Crystal & Space group & System & Theory & Remark & Result \\
\hline
YZnCuSi2 & I-4m2 & - & PBEsol & - & softest optical mode frequency at q = 0 (negative if unstable) 76.33 cm^-1; ρ$_{ab}$ (phonon-limited, 300 K) 25.47 uOhm cm; phonon-induced electrical resistivity in the c direction at room temperature 20.78 uOhm cm; e-ph coupling constant 0.352; electronic mean free path at room temperature 8.689 nm \\
α-magnesium hydride & - & - & PBEsol & - & Voigt–Reuss–Hill shear modulus 32.90 GPa; Young's modulus E in the Hill approximation 81.57 GPa; elastic modulus C$_{11}$ 69.27 GPa; elastic modulus C$_{12}$ 41.49 GPa; elastic modulus C$_{13}$ 31.61 GPa \\
GaAgRhMg & F$\bar{4}$3m & - & BEEF-vdW & - & DOS within ~0.2 eV of E$_{F}$ 0.453 states/eV per atom; Fermi-surface average of v$_{F}$ 7.347 10⁵ m/s; ħω_p (directional average) 6.947 eV; ⟨ρλ⟩ (orientational average) 8.446 10⁻¹⁶ Ω m² \\
LaYCu2Ga6 & Amm2 & - & r2SCAN+SOC & - & formation energy from the elements -0.57 eV/atom \\
Mg$_{4}$Se$_{7}$O & R3 & - & PBEsol & - & conduction-band effective mass 0.56 m_0 \\
AlNaSbH & R3m & - & AK13 & doubtful & directionally averaged hole effective mass (harmonic mean) 0.316 m_0 \\
calcium peroxide & Pna2$_{1}$ & -3% biaxial strain in the (001) plane, other dimensions held & vdW-DF-cx & - & strain energy E$_{s}$ 17.58 meV atom⁻¹; direction-averaged in-plane stress σ$_{ip}$ (positive for tension) -7.590 GPa \\
Al$_{3}$Ga$_{2}$P$_{3}$As$_{2}$ & R3m & -0.5% biaxial strain in the (0001) plane & r2SCAN & - & a-axis lattice constant 3.906 Å; length of lattice vector c 48.18 Å; calculated density 3.625 g/cm^3; mean nearest-neighbour distance 2.385 Å; min. P–1NN distance 2.364 Å; distance from P to its farthest first-shell neighbor 2.384 Å \\